| formula | system | method | remark | result |
|---|---|---|---|---|
| the aqueous cleavage of the Si-H bond of Si(SiH3)2(OH)-H (a cluster model of silicon) by OH⁻ | 3 further explicit waters, etchant at 1 mol/L, associative path | ωB97M-V/SMD//B3LYP-D4 | this method missed its lab check | ΔG(separated reactants → reactant complex) at 25 °C -13.5 kJ mol⁻¹; Gibbs free energy of the first transition state (Si-O bond formation) relative to the separated reactants at 25 °C 38.5 kJ mol⁻¹; ΔG(separated reactants → intermediate adduct) at 25 °C 11.8 kJ mol⁻¹; relative Gibbs free energy of transition state 2 at 25 °C (Si–H bond cleavage plus 2 H transfers, separated reactants = 0) 38.2 kJ mol⁻¹; G(product complex) − G(separated reactants) at 25 °C -84.6 kJ mol⁻¹ |
| breaking of the Si-O bond in a cluster model of SiO₂, Si(OSiH₃)₂Cl-OSiH₃, on reaction with OH⁻ in the aqueous phase | 3 additional explicit water molecules, 1 M etchant, associative mechanism | ωB97M-V/C-PCM//B3LYP-D4 | this method missed its lab check | ΔG(separated reactants → reactant complex) at 25 °C 48.1 kJ mol⁻¹; Gibbs free energy of the first transition state (Si-O bond formation and H transfer) relative to the separated reactants at 25 °C 59.7 kJ mol⁻¹; ΔG(separated reactants → intermediate adduct) at 25 °C -17.8 kJ mol⁻¹; G(TS2) − G(separated reactants) for Si–O bond breaking with H transfer at 25 °C 27.0 kJ mol⁻¹; G(product complex) − G(separated reactants) at 25 °C -22.1 kJ mol⁻¹ |
| HCl-mediated Al–O bond scission in the Al₂O₃ model cluster Al(OH)₂(H₂O)-OAl(OH)₂(H₂O) in water | 3 additional explicit water molecules, 1 M preassociated etchant, incoming ligand binds to the metal first | DLPNO-CCSD(T)/CBS//B3LYP-D4 plus ωB97M-V/SMD solvation | this method missed its lab check; includes the metal's uptake of water; the metal may hold too few waters; forms with a further bridge, which can be much lower, were left out | ΔG(separated reactants → reactant complex) at 25 °C -56.6 kJ mol⁻¹; Gibbs free energy of the first transition state (Al-Cl bond formation) relative to the separated reactants at 25 °C -7.9 kJ mol⁻¹; G_rel of the intermediate after coordination of a new non-water ligand to the metal and before bond cleavage (25 °C, reference: separated reactants) -37.2 kJ mol⁻¹; free energy of the second transition state (Al–O bond breaking) relative to the isolated reactants at 25 °C 6.8 kJ mol⁻¹; G(product complex) − G(separated reactants) at 25 °C -17.8 kJ mol⁻¹ |
| aqueous reaction of H₃PO₄ with Si(OH)₃–NHSiH₃ (a molecular model of silicon nitride) to cleave the Si–N linkage | 3 additional explicit water molecules, 1 M etchant, associative mechanism | DLPNO-CCSD(T)/CBS//B3LYP-D4 plus ωB97M-V/SMD solvation | this method missed its lab check | ΔG(separated reactants → reactant complex) at 25 °C 33.4 kJ mol⁻¹; Gibbs free energy of the first transition state (Si-O bond formation) relative to the separated reactants at 25 °C 49.6 kJ mol⁻¹; ΔG(separated reactants → intermediate adduct) at 25 °C 6.6 kJ mol⁻¹; free energy of the second transition state (Si–N bond breaking) relative to the isolated reactants at 25 °C 23.9 kJ mol⁻¹; G(product complex) − G(separated reactants) at 25 °C -29.5 kJ mol⁻¹ |
| aqueous cleavage of the Ga-O bond of Ga(OH)2(H2O)-OZn(OH)(H2O)2 (a cluster model of an oxide of In, Ga, Zn or Sn, such as IGZO or ITO) by HF2⁻ | 3 extra explicit H2O, [etchant] = 1 M, incoming ligand coordinates to the metal first | ωB97M-V/C-PCM//B3LYP-D4 | this method missed its lab check; includes the metal's uptake of water; the metal may hold too few waters; forms with a further bridge, which can be much lower, were left out | ΔG(separated reactants → reactant complex) at 25 °C -26.0 kJ mol⁻¹; Gibbs free energy of the first transition state (Ga-F bond formation) relative to the separated reactants at 25 °C -12.8 kJ mol⁻¹; G_rel of the intermediate after coordination of a new non-water ligand to the metal and before bond cleavage (25 °C, reference: separated reactants) -20.6 kJ mol⁻¹; free energy of the second transition state (Ga–O bond breaking) relative to the isolated reactants at 25 °C -4.6 kJ mol⁻¹; G(product complex) − G(separated reactants) at 25 °C -11.9 kJ mol⁻¹ |
| aqueous oxidation of the Si-Si bond of Si(OH)F-Si on an edge of a ten-atom cage cut from silicon and capped with H, as on a (100) face (a cluster model of silicon) by peracetic acid | extra explicit H2O: 3, etchant: 1 mol/L, reaction type: multistep oxidation | r2SCAN-D4/SMD//B3LYP-D4 | this method missed its lab check | ΔG(separated reactants → reactant complex) at 25 °C 11.6 kJ mol⁻¹; Gibbs free energy of the first transition state (Si-O bond formation and H transfer) relative to the separated reactants at 25 °C 38.2 kJ mol⁻¹; ΔG(separated reactants → intermediate adduct) at 25 °C 29.5 kJ mol⁻¹; Gibbs free energy of TS2 (Si–O formation, Si–Si and O–O cleavage, H transfer) relative to the separated reactants at 25 °C 29.7 kJ mol⁻¹; G(product complex) − G(separated reactants) at 25 °C -494.2 kJ mol⁻¹ |
| aqueous cleavage of the Si-H bond of Si(SiH3)(PH2)(OH)-H (a cluster model of silicon with phosphorus) by HF | 3 additional explicit water molecules, 1 M etchant, associative mechanism | ωB97M-V/C-PCM//B3LYP-D4 | this method missed its lab check | ΔG(separated reactants → reactant complex) at 25 °C 24.3 kJ mol⁻¹; ΔG(separated reactants → intermediate adduct) at 25 °C 61.6 kJ mol⁻¹; G(TS2) − G(separated reactants) for the Si–H bond-breaking and H-transfer step at 25 °C 69.6 kJ mol⁻¹; G(product complex) − G(separated reactants) at 25 °C -80.7 kJ mol⁻¹ |
| water attack facilitated by H₃PO₄(aq) on the SiN_x model cluster SiH(OH)₂-NHSiH₃ with rupture of the Si–N bond | 3 additional explicit water molecules, 1 M etchant, associative mechanism | LC-ωPBE-D3(BJ)/SMD//B3LYP-D4 | this method missed its lab check | ΔG(separated reactants → reactant complex) at 25 °C 13.9 kJ mol⁻¹; Gibbs free energy of the first transition state (Si-O bond formation) relative to the separated reactants at 25 °C 45.2 kJ mol⁻¹; free energy of intermediate 1 (adduct) at 25 °C with respect to the separated reactants 22.8 kJ mol⁻¹; ΔG(separated reactants → adduct Int2) at 25 °C 11.6 kJ mol⁻¹; Gibbs free energy change from the isolated reactants to transition state 3 (silicon–nitrogen bond scission) at 25 °C 17.5 kJ mol⁻¹; G(product complex) − G(separated reactants) at 25 °C -33.9 kJ mol⁻¹ |
| scission by HF(aq) with HCl(aq) of the Si–N bond in the Si(OH)₃-NHSiH₃ cluster model of SiN_x | associative mechanism, 3 additional explicit waters, preformed etchant complex at 1 mol/L | r2SCAN-D4/SMD//B3LYP-D4 | this method missed its lab check | ΔG(separated reactants → reactant complex) at 25 °C 2.0 kJ mol⁻¹; Gibbs free energy of the first transition state (Si-F bond formation and H transfer) relative to the separated reactants at 25 °C 21.7 kJ mol⁻¹; ΔG(separated reactants → intermediate adduct) at 25 °C -22.9 kJ mol⁻¹; free energy of the second transition state (Si–N bond breaking) relative to the isolated reactants at 25 °C -9.2 kJ mol⁻¹; G(product complex) − G(separated reactants) at 25 °C -77.5 kJ mol⁻¹ |
| aqueous oxidation of the Si-Si bond of Si(AsH2)(SiH3)(OH)-SiH3 (a cluster model of silicon with arsenic) by H2O2 | extra explicit H2O: 3, etchant: 1 mol/L, reaction type: multistep oxidation | ωB97M-V/SMD//B3LYP-D4 | this method missed its lab check | ΔG(separated reactants → reactant complex) at 25 °C 22.5 kJ mol⁻¹; ΔG(separated reactants → intermediate adduct) at 25 °C 82.7 kJ mol⁻¹; Gibbs free energy of TS2 (Si–O formation, Si–Si and O–O cleavage, H transfer) relative to the separated reactants at 25 °C 108.9 kJ mol⁻¹; G(product complex) − G(separated reactants) at 25 °C -503.9 kJ mol⁻¹ |
| wet-etch reaction in which aqueous HF₂⁻ breaks the Si-Si bond of silicon modeled as a Si(OH)₃-SiH₃ cluster | 4 additional explicit water molecules, 1 M etchant, associative mechanism | LC-ωPBE-D3(BJ)/SMD//B3LYP-D4 | this method missed its lab check | ΔG(separated reactants → reactant complex) at 25 °C 10.7 kJ mol⁻¹; Gibbs free energy of the first transition state (Si-F bond formation) relative to the separated reactants at 25 °C 46.6 kJ mol⁻¹; ΔG(separated reactants → intermediate adduct) at 25 °C 26.4 kJ mol⁻¹; free energy of the second transition state (Si–Si bond breaking, 3 hydrogen transfers) with respect to the isolated reactants at 25 °C 72.2 kJ mol⁻¹; G(product complex) − G(separated reactants) at 25 °C -98.2 kJ mol⁻¹ |
| the aqueous cleavage of the Si-H bond of Si(OH)-H on an edge of a ten-atom cage cut from silicon and capped with H, as on a (100) face (a cluster model of silicon) by OH⁻ | 3 further explicit waters, etchant at 1 mol/L, associative path | ωB97M-V/C-PCM//B3LYP-D4 | this method missed its lab check | ΔG(separated reactants → reactant complex) at 25 °C -20.8 kJ mol⁻¹; Gibbs free energy of the first transition state (Si-O bond formation) relative to the separated reactants at 25 °C 38.7 kJ mol⁻¹; ΔG(separated reactants → intermediate adduct) at 25 °C -2.2 kJ mol⁻¹; relative Gibbs free energy of transition state 2 at 25 °C (Si–H bond cleavage plus 2 H transfers, separated reactants = 0) 34.1 kJ mol⁻¹; G(product complex) − G(separated reactants) at 25 °C -92.5 kJ mol⁻¹ |
| Ge-Ge scission by HF₂⁻(aq) (Ge model cluster: GeH₂F-GeH₃) | 3 additional explicit water molecules, 1 M etchant, associative mechanism | ωB97M-V/C-PCM//B3LYP-D4 | this method missed its lab check | ΔG(separated reactants → reactant complex) at 25 °C 26.4 kJ mol⁻¹; free energy of intermediate 1 (adduct) at 25 °C with respect to the separated reactants 20.2 kJ mol⁻¹; Gibbs energy of the second transition state relative to the separated reactants (Ge-F forms, Ge-Ge breaks and H transfer, 25 °C) 126.8 kJ/mol; ΔG(IM2) relative to isolated reactants (bond cleaved, new group on central atom, T = 25 °C) 117.7 kJ mol⁻¹; G_rel of the 3rd TS (H transfer, T = 25 °C, zero at separated reactants) 120.7 kJ mol⁻¹; G(product complex) − G(separated reactants) at 25 °C -0.9 kJ mol⁻¹ |
| aqueous oxidation of the Si-Si bond of SiH2(OH)-SiH2PH2 (a cluster model of phosphorus-doped silicon) by HO2⁻ | extra explicit H2O: 3, etchant: 1 mol/L, reaction type: multistep oxidation | ωB97M-V/C-PCM//B3LYP-D4 | this method missed its lab check | ΔG(separated reactants → reactant complex) at 25 °C -16.7 kJ mol⁻¹; Gibbs free energy of the first transition state (Si-O bond formation) relative to the separated reactants at 25 °C 11.2 kJ mol⁻¹; ΔG(separated reactants → intermediate adduct) at 25 °C -9.3 kJ mol⁻¹; Gibbs free energy of TS2 (Si–O formation, Si–Si and O–O cleavage, H transfer) relative to the separated reactants at 25 °C 2.0 kJ mol⁻¹; G(product complex) − G(separated reactants) at 25 °C -548.3 kJ mol⁻¹ |
| the aqueous cleavage of the Ge-S bond of GeH2(OH)-SGeH3 (a cluster model of GeS2) by H3PO4 | 3 further explicit waters, etchant at 1 mol/L, direct path with no adduct | ωB97M-V/SMD//B3LYP-D4 | this method missed its lab check | ΔG(separated reactants → reactant complex) at 25 °C 19.5 kJ mol⁻¹; Gibbs energy at 25 °C of the activated complex (formation of Ge–O, rupture of Ge–S, 2 hydrogen transfers) taking the separated reactants as zero 86.2 kJ mol⁻¹; G(product complex) − G(separated reactants) at 25 °C 33.4 kJ mol⁻¹ |
| the aqueous oxidation of the Si-Si bond of SiF3-Si(SiH3)3 (a cluster model of silicon) by HO2⁻ | 3 further explicit waters, etchant at 1 mol/L, multistep oxidation | LC-ωPBE-D3(BJ)/SMD//B3LYP-D4 | this method missed its lab check | ΔG(separated reactants → reactant complex) at 25 °C 21.6 kJ mol⁻¹; ΔG(separated reactants → intermediate adduct) at 25 °C -54.8 kJ mol⁻¹; Gibbs energy of the second transition state relative to the separated reactants (2 Si-O bonds form, Si-Si breaks, O-O breaks and 2 H transfers, 25 °C) -1.7 kJ/mol; G(product complex) − G(separated reactants) at 25 °C -568.4 kJ mol⁻¹ |